First-principles data

When the (111) surface of NbTcO4 in Pbcn is calculated with r²SCAN, the surface formation energy is 1.4 J m⁻².

We ran r²SCAN on the (11-20) facet of Al3 Co1 Ti2 in R-3m and found that its surface formation energy is 1.9 J m⁻².

We ran r2SCAN+U on the (111) facet of Al2 Be2 Mn1 Ni1 O8 in P2_1/c (remark: may be polar) and found that its surface formation energy is 1.8 J m⁻².

When the (11-22) facet of In1 O6 Ta1 Ti1 in P312 is calculated with r²SCAN, the surface formation energy is 1.1 J m⁻².

When the (10-1) surface of Ru3OsGeSi3 in P21 is calculated with r²SCAN, the surface formation energy is 2.1 J m⁻².

When the (21-30) surface of 4H-AlN in P63mc is calculated with r²SCAN, the surface formation energy is 2.6 J m⁻².

We ran r2SCAN+rVV10 on the (021) surface of PtAg2 in Cmcm and found that its surface formation energy is 1.5 J m⁻².

When the (010) facet of Be2 Er1 Rh3 in Imma is calculated with GGA-PBEsol, the surface formation energy is 2.1 J m⁻².